Computed values

| Crystal | System | Theory | Remark | Result |
|---|---|---|---|---|
| GaP (F-43m) at 6.25% Ge occupancy of the P site (1.5×10²¹ Ge atoms per cm³) | non-SOC calculation, ordered array of neutral impurities, host at its undoped r2SCAN lattice constants | LAK on r²SCAN geometries | not checked against measurements | spectral weight kept by the unfolded band (at the Fermi surface) 61 %; share of the band on Ge (at the Fermi surface) 17 %; share of the band on the replaced atom before doping (at the Fermi surface) 4.5 % |
| Si0.5Ge0.5(100)-(2×1), with one H on each dimer atom, then modified (added O: 0.8 per nm²) | recoil ejection of SiH from the surface, kick along the outward normal to the group SiH as a whole, which has 1 Si-Si, 1 Si-Ge and 1 Si-O bonds to the surface and whose Si lies 1.38 Å below the highest atom, 1.22 nm² cell at 0 K, one trajectory after a recoil of 11.85 eV | r²SCAN molecular dynamics | - | force pulling the SiH back (at 74.5 fs) 0.52 eV/Å |
| CH3OH on Ir(111) with 1.9 hfac nm⁻² preadsorbed | 1.61 nm² cell, hfac: hexafluoroacetylacetonate | rev-vdW-DF2 | this method missed its lab check on clean surfaces; the clean surface's cell may differ in width | change in adsorption energy from the clean surface (positive if weaker) -0.21 eV |
| molybdenum segregated at the Ru(0001)∥N-terminated wz-AlN(000-1) coincidence interface | lowest-energy site, one solute atom per 0.76 nm², 4:3 surface unit cell match, twist angle 30°, AlN strain 0.5% and 0.5% | DFT-r2SCAN | an idealized interface, with no sites tried inside the AlN | shortest Mo-N distance from the solute 2.34 Å; shortest Mo-Ru distance from the solute 2.59 Å; shortest Mo-Al distance from the solute 2.88 Å; Bader charge of the Mo solute 1.09 e; Hirshfeld magnetic moment of the Mo solute 0.00 μB; Voronoi volume of the Mo solute 13.2 Å³ |
| rutile GeO2 | vanadium dopant on a Ge site, overall spin moment 0 μB when the defect charge is +1, 1 μB when it is 0 | DFT-HSE06 | such values missed their lab check | emission width at 0 K (electron capture at charge +1) 0.60 eV |
| CsCl-type NiAl Σ3 (111)[1-10] symmetric tilt boundary with Ta replacing Al | 1.76 at/nm² of solute | r²SCAN + Landauer transport | this method missed its lab check on pure metals' clean boundaries; may not be converged | specific resistance added to the clean boundary's 0.537 fΩ m²; specific resistance 1.24 fΩ m²; mean electron reflection probability 57.2 %; Landauer conductance per area 0.4626 ×10¹⁵ S/m² |
| GaAs | diffusion of interstitial Ge, path: the lowest for long-range travel, charge 0 | DFT-PBEsol | the same calculation in r2SCAN missed its lab check | migration volume (positive if pressure raises the barrier) -1.9 Å³; slope of the migration barrier with tensile biaxial strain in the (001) plane (minimum over orientations) 6 meV/%; slope of the migration barrier with tensile biaxial strain in the (001) plane (maximum over orientations) 15 meV/%; slope of the migration barrier with tensile strain under uniaxial stress along [110] (minimum over orientations) -22 meV/%; slope of the migration barrier with tensile strain under uniaxial stress along [110] (maximum over orientations) 36 meV/% |
| vacant In site near the interface of Al2O3 with In-terminated InP(001) | distance into InP from interface 1 of 0.2 Å, interface 1 being the upper (001) face of InP with cation termination, against Al2O3, neighbours 3 O + 2 P | HISS | one site in one model; a metastable level in HSE06; the defect moves or rebonds away from this site; includes a wider rearrangement of the stack; the same calculation in HSE06 missed its lab check | transition level above valence band of InP (+2/+1) 0.19 eV |